Calculated properties

## α-cristobalite SiO2(101) with 4.9 single silanols per nm², band of the Si-O stretch of OH bonded to Hf and Si (one mode per cell) at the reacting site after the step O-HfI3* + NH3 → O-HfI2(NH2)* + HI (earlier: HfI4 binds at O-H and loses I as HI), 1.6 nm² cell
DFT (PBEsol) results
remark: not checked against measurements; another conformer than in r2SCAN+rVV10; the product may have lower forms
infrared intensity (per cell, field normal to the surface): 69 km/mol

## hydroxylated monoclinic HfO2(-111) with terminal and bridging OH densities of 2.3 and 2.3 nm⁻² respectively, band of the Mo-O stretch of OH bonded to Mo (one mode per cell) at the reacting site after the step O-MoO2Cl* + H2O → O-MoO2(OH)* + HCl (earlier: MoO2Cl2 binds at O-H and loses Cl as HCl), 1.3 nm² cell
r2SCAN+rVV10 results
remark: not checked against measurements; the product may have lower forms
infrared intensity (per cell, field normal to the surface): 93 km/mol

## clean Rh(111) surface, band of the in-plane vibration of H bonded to three Rh (the higher in wavenumber of 2 such; one mode per cell) at the reacting site before the step Br* + H* → HBr (earlier: HBr dissociates at a bond to H), 1.0 nm² cell
rev-vdW-DF2 results
remark: not checked against measurements
infrared intensity (per cell, field normal to the surface): 0.0 km/mol

## InGaZnO4 (amorphous, surface OH: 6.9 nm⁻²), band of the Hf-Cl stretch of Cl bonded to Hf (the lower in wavenumber of 2 such; one mode per cell) at the reacting site before the step O-H* + O-HfCl3* → (O)2HfCl2* + HCl (earlier: HfCl4 binds at O-H and loses Cl as HCl), 1.2 nm² cell
r2SCAN+rVV10 results
remark: not checked against measurements; one small patch, and a learned potential made the glass; less sure, as it couples to atoms that were held
infrared intensity (per cell, field normal to the surface): 3.7 km/mol

## H-passivated Si(100)-2×1 surface made up of H–Si–Si–H dimers, band of the antisymmetric C-H stretch of CH3 bonded to O (the higher in wavenumber of 2 such; 2 modes per cell) at the reacting site after the step Si-H* + Si(nPr)(OMe)3 → Si-Si(nPr)(OMe)2* + MeOH, 1.2 nm² cell
DFT (PBEsol) results
remark: not checked against measurements; the product may have lower forms
infrared intensity (per cell, field normal to the surface): 1.6 km/mol

## clean Cu(111) surface, band of the antisymmetric Ru-O stretch of O bonded to three Cu and Ru (mixed with the symmetric Cu-O stretch of O bonded to three Cu; antisymmetric Cu-O stretch of O bonded to three Cu and Ru; one mode per cell) at the reacting site after the step RuO4 → RuO3* + O*, 0.9 nm² cell
DFT (PBEsol) results
remark: not checked against measurements; the product may have lower forms
infrared intensity (per cell, field normal to the surface): 0.1 km/mol

## clean Ru(0001) surface, band of the umbrella of CH3 bonded to N (mixed with the antisymmetric deformation of CH3 bonded to N; 2 modes per cell) at the reacting site before the step NMe2* → NMe* + CH3* (earlier: NMe2 is adsorbed alone), 1.0 nm² cell
rev-vdW-DF2 results
remark: not checked against measurements
infrared intensity (per cell, field normal to the surface): 3.1 km/mol

## AlN(10-10) with 1 ML NH2 atop surface Al and 1 ML H atop surface N (one per site), band of the bend of NH bonded to three Al (the highest in wavenumber of 4 such; one mode per cell) at the reacting site before the step N-H* + N-Hf(NH2)3* → (N)2Hf(NH2)2* + NH3 (earlier: HfCl4 binds at N-H and loses Cl as HCl, then NH3 replaces the grafted group's Cl with NH2, releasing HCl (three times)), 0.9 nm² cell
rev-vdW-DF2 results
remark: not checked against measurements
infrared intensity (per cell, field normal to the surface): 0.0 km/mol

## β-Si3N4(0001) with 6.0 NH2/nm² and 6.0 NH/nm², band of the scissor of NH2 bonded to Si (7 modes per cell) at the reacting site before the step N-H* + HfI4 → N-HfI3* + HI, 1.5 nm² cell
DFT (PBEsol) results
remark: not checked against measurements; rough, from few k-points
infrared intensity (per cell, summed over both in-plane directions): 48 km/mol

## Ir(111), with a quarter layer of O in fcc hollows (2×2), band of the C-C stretch of CH bonded to two C and Ru (mixed with the bend of CH bonded to two C and Ru; C-C stretch of CH2 bonded to two C; the 3rd highest in wavenumber of 4 such; one mode per cell) at the reacting site after the step Ru(EtCp)2 → C14H17Ru* + H* (Ru(EtCp)2 dissociates at a C-H bond of an ethyl's CH3), 1.0 nm² cell
r2SCAN+rVV10 results
remark: not checked against measurements; the product may have lower forms
infrared intensity (per cell, field normal to the surface): 0.1 km/mol

## clean Ge(001)-2×1, band of the bend of GeH bonded to three Ge (2 modes per cell) at the reacting site after the step SiH3CH3(g) → SiH2CH3* + H* (at the two atoms of one dimer (bare Ge and bare Ge)), 2.6 nm² cell
DFT (PBEsol) results
remark: not checked against measurements; the product may have lower forms; rough, from few k-points
infrared intensity (per cell, summed over both in-plane directions): 970 km/mol

## clean Mo(110) surface, band of the rock of CH3 bonded to O (2 modes per cell) at the reacting site before the step OMe* + H* → MeOH (earlier: MeOH dissociates at a bond to H), 1.1 nm² cell
DFT (PBEsol) results
remark: not checked against measurements
infrared intensity (per cell, field normal to the surface): 0.2 km/mol